Simulation summary

| Compound | System | Functional | Remark | Calculated bandgap [eV] |
|---|---|---|---|---|
| LaLuGeI2 | isolated sheet, parallel bilayer, I-on-Lu stacking | HSE | doubtful: the run may have ended in a false, metastable or unconverged electronic or spin state | 0.5 |